At the B3LYP-D4/C-PCM level, the second intermediate in the aqueous cleavage of the Si-N bond of SiH(NH2)2-NHSiH3 (a cluster model of hydrogen-rich nitride or polysilazane) by water (helped by H3PO4) (3 further explicit waters, etchant at 1 mol/L, associative path; at this point: adduct) shows an internuclear distance of the scissile Si–N bond to the leaving group of 1.723 Å, a new-bond length d(Si–O) of 1.672 Å and an angle θ between the newly formed bond and the bond to the leaving group (LG) of 122 °.